Calculated properties

## InGaSe3 (Cmc21), sheet, 1 layer
HSEsol results
electron affinity: 4.6 eV

## BaAgSbSe3 (P21/m), (010) surface, 10.6 Å film
PBEsol results
electron affinity: 3.5 eV

## ordered Mg0.5Zn0.5Se(1 1 0) slab (I-42d), 8.2 Å thick film
PBEsol results
electron affinity: 3.7 eV

## Fr2AsOF5(1 0 0) slab (I4mm), 9.5 Å thick film
LDA results
electron affinity: 2.9 eV

## Cs2PdSb2 (Cmcm), (010) surface, 22.6 Å film
PBEsol results
electron affinity: 1.7 eV

## silicon(0 0 1) slab (C2/m), film thickness: 12.5 Å, termination: H
HISS results
electron affinity: 3.5 eV

## Ga3InN3As(0 1 0) slab (Cm), 7.0 Å thick film
HISS results
electron affinity: 3.9 eV

## AgRb2PS4(0 0 1) slab (P-1), 10.1 Å thick film
HSE06 results
electron affinity: 1.3 eV

## VTe2H (R3m), 2D sheet, layer count 1
rVV10 results
electron affinity: 4.2 eV

## TiSnPtSe6 (P312), sheet, 1 layer
HISS+SOC results
electron affinity: 5.0 eV

## HgCdMg2Se4(0 1 0) slab (Cm), 4.3 Å thick film
LDA results
electron affinity: 3.9 eV

## YHSe2 (P21/m), sheet, 1 layer
HLE17 results
electron affinity: 5.2 eV

## CaLiAs(0 0 1) slab (P4/nmm), 13.7 Å thick film
PBEsol results
electron affinity: 1.7 eV

## ZnCdBeTe3(11-20) slab (P3m1), 6.4 Å thick film
HSE12 results
electron affinity: 3.4 eV

## SnGe4Te5 (Cm), (010) surface, 6.3 Å film
r2SCAN+rVV10 results
electron affinity: 4.3 eV

## gadolinium niobate(0 0 1) slab (P2/c), 10.6 Å thick film
PBEsol results
electron affinity: 4.3 eV

## In4RbI5, film with its surfaces parallel to the (100) planes, parent-cubic {310} orientation, thickness of about 11 Å, with replacement of the outermost indium by gold
PBEsol results
electron affinity: 3.3 eV

## wurtzite gallium phosphide(11-20) slab, 5.7 Å thick film
r²SCAN results
electron affinity: 4.5 eV
measured: GaP (cubic, F-43m): electron affinity = 4 eV

## TiPtO4 (I41md), (110) surface, 13.8 Å film
r²SCAN results
electron affinity: 6.5 eV

## Zn2Ca3As4(0 1 0) slab (C2/m), 4.1 Å thick film
r2SCAN+SOC results
electron affinity: 2.9 eV

## MgPb2SSe2 (Imm2), (100) surface, 6.1 Å film
r²SCAN results
electron affinity: 4.1 eV

## PtSn2Se6 (R-3), 2D sheet, layer count 1
r2SCAN+rVV10 results
electron affinity: 4.7 eV

## nickel molybdate(1 1 0) slab (Cmcm), 14.1 Å thick film
r2SCAN+rVV10 results
remark: doubtful
electron affinity: 4.3 eV

## NbSeSI2 (P-1), 2D sheet, layer count 1
r2SCAN+D3(BJ) results
electron affinity: 3.8 eV